Computed values

OH-terminated α-cristobalite SiO2(101), 4.9 single SiOH/nm², reaction O-Zr(NMe2)3* + O3 → O-Zr(NMe2)2(NMeCH2-OOOH)* (oxidant's insertion; following O-H* + Zr(NMe2)4 → O-Zr(NMe2)3* + HNMe2; the grafted Zr is bonded to one O and one OH of the surface), 1.63 nm² surface cell by r2SCAN+rVV10 (remark: not checked against measurements; an electron probably moves on adsorption; its electronic state is in doubt; the starting surface has a lower form; the surface has already gained unpaired spins) -> pre-reaction adsorption energy, negative when bound -2.08 eV